Calculated properties

We ran HSE06 on hexagonal Ni2Ge (space group P63/mmc) (biaxial ε_∥ = -2%, (0001) plane) and found that its lowest optical phonon at the zone centre (negative if imaginary) is 80.49 cm⁻¹.
When Sn2S3Se (space group Pm) is calculated with r2SCAN0, the calculated band gap is 2.68 eV.
When Rb2MoH4Br2 (space group I4/mmm) is calculated with HSE06, the calculated band gap is 0.00 eV.
When Ti2Pt2NiCuZn2 (space group P-4m2) is calculated with PBEsol, the formation energy is -0.55 eV per atom.
When tetragonal LaAgF4 (space group P4/mmm) is calculated with PET-MAD-S 1.6 (machine-learned potential), the lowest optical phonon at the zone centre (negative if imaginary) is 78.32 cm⁻¹.
We ran MACE-MPA-0 (machine-learned potential) on TiAs (space group P-6m2) (-1% biaxial strain in the (0001) plane) (remark: without LO-TO splitting) and found that its highest zone-center phonon is 216 cm⁻¹.
We ran r2SCAN on trigonal TaWMo2N4 (space group P-3m1) (P = 3 GPa) and found that its phonon-limited resistivity at 300 K is 16.7 μΩ cm.
When monoclinic Ga2PAs (space group P21/m) is calculated with r2SCAN, the calculated smallest direct gap is 0.702 eV. When GaP0.5As0.5 (alloy, F-43m) is measured, the smallest direct gap is 2.04 eV (polycrystal, 1e+17 carriers per cm³, 300 K, electroreflectance).
When InAl4PAs4 (space group R3m) is calculated with r2SCAN, the volume is 23.4 Å³ per atom.
We ran HSE06 on orthorhombic Cd2SnSe2S2 (space group Fmm2) and found that its calculated band gap is 2.27 eV.
We ran r2SCAN on orthorhombic Ti6N (space group Cmmm) and found that its volume is 15.1 Å³ per atom.
When hexagonal BaSrAs2 (space group P-6m2) is calculated with vdW-DF3-opt1 (remark: doubtful: the gap is so narrow that the bands may be crossed or inverted), the calculated smallest direct gap is 0.700 eV.